DFT results

compound, symmetry, system, theory, GGA-RPBE atomic volume [Å³/atom], RPBE formation energy [eV atom⁻¹]
La2NiGaSi2, Imm2, compare: mixture, RPBE, 22.16, -0.724
orthorhombic Ag4 Cd3 Sn1, Pmma, compare: mixture, RPBE, 21.13, -0.017